{"formula": "MoPt3", "sg": "Pm-3m", "xc": "rev-vdW-DF2", "density of electronic states g(E) within roughly 0.4 eV on either side of the Fermi level [states/eV per atom]": 1.154, "degree of spin polarisation around E_F [%]": 12.42, "largest local spin magnetic moment μ_spin [μB]": 1.193}